SrCaPbSnO6 (Cm) was studied in SevenNet-0+D3(BJ) (machine-learned potential) (remark: doubtful: the cell and its end members may not have kept one structure), where its ΔE_mix vs. C2/m Sr2PbSnO6 and C2/m Ca2PbSnO6 equals 4.289 meV per atom.